Calculated properties

TiPd$_4$Au (space group #67)
functional: DFT (r2SCAN)
σ$_{abs}$/V for a small spherical nanoparticle in water at λ = 400–700 nm: 9.6 μm²/μm³
σ$_{abs}$/V for a small spherical nanoparticle in water at λ = 700–1350 nm: 3.2 μm²/μm³

Hf$_5$NbRu$_6$ (space group #71)
functional: DFT (r2SCAN)
σ$_{abs}$/V for a small spherical nanoparticle in water at λ = 400–700 nm: 9.8 μm²/μm³
σ$_{abs}$/V for a small spherical nanoparticle in water at λ = 700–1350 nm: 4.9 μm²/μm³

Mg$_5$InGa$_2$ (space group #44)
functional: DFT (r2SCAN)
σ$_{abs}$/V for a small spherical nanoparticle in water at λ = 400–700 nm: 6.9 μm²/μm³
σ$_{abs}$/V for a small spherical nanoparticle in water at λ = 700–1350 nm: 1.9 μm²/μm³

Mg5Pt (space group Cmcm)
functional: DFT (r2SCAN)
σ$_{abs}$/V for a small spherical nanoparticle in water at λ = 400–700 nm: 13 μm²/μm³
σ$_{abs}$/V for a small spherical nanoparticle in water at λ = 700–1350 nm: 2.0 μm²/μm³

Ca$_3$Au$_4$Ga$_4$ (space group #71)
functional: DFT (r2SCAN)
σ$_{abs}$/V for a small spherical nanoparticle in water at λ = 400–700 nm: 37 μm²/μm³
σ$_{abs}$/V for a small spherical nanoparticle in water at λ = 700–1350 nm: 4.0 μm²/μm³

Y$_2$Ni$_4$GeSi$_3$ (space group #115)
functional: DFT (r2SCAN)
σ$_{abs}$/V for a small spherical nanoparticle in water at λ = 400–700 nm: 21 μm²/μm³
σ$_{abs}$/V for a small spherical nanoparticle in water at λ = 700–1350 nm: 7.1 μm²/μm³

B2 nickel monosilicide (space group #221)
functional: DFT (r2SCAN)
σ$_{abs}$/V for a small spherical nanoparticle in water at λ = 400–700 nm: 20 μm²/μm³
σ$_{abs}$/V for a small spherical nanoparticle in water at λ = 700–1350 nm: 3.2 μm²/μm³

Sr$_3$Pt$_4$Zn$_7$ (space group #12)
functional: DFT (r2SCAN)
σ$_{abs}$/V for a small spherical nanoparticle in water at λ = 400–700 nm: 23 μm²/μm³
σ$_{abs}$/V for a small spherical nanoparticle in water at λ = 700–1350 nm: 4.2 μm²/μm³

ordered Hf$_{1.5}$Zr$_{0.5}$Si (space group #42)
functional: DFT (r2SCAN)
σ$_{abs}$/V for a small spherical nanoparticle in water at λ = 400–700 nm: 13 μm²/μm³
σ$_{abs}$/V for a small spherical nanoparticle in water at λ = 700–1350 nm: 5.1 μm²/μm³

Y$_2$BiWO$_8$ (space group #65)
functional: DFT (r2SCAN)
σ$_{abs}$/V for a small spherical nanoparticle in water at λ = 400–700 nm: 7.0 μm²/μm³
σ$_{abs}$/V for a small spherical nanoparticle in water at λ = 700–1350 nm: 8.4 μm²/μm³

V$_6$WMo$_5$ (space group #71)
functional: DFT (r2SCAN)
σ$_{abs}$/V for a small spherical nanoparticle in water at λ = 400–700 nm: 10 μm²/μm³
σ$_{abs}$/V for a small spherical nanoparticle in water at λ = 700–1350 nm: 4.2 μm²/μm³

Ta$_2$Nb$_2$Tc (space group #139)
functional: DFT (r2SCAN)
σ$_{abs}$/V for a small spherical nanoparticle in water at λ = 400–700 nm: 11 μm²/μm³
σ$_{abs}$/V for a small spherical nanoparticle in water at λ = 700–1350 nm: 4.8 μm²/μm³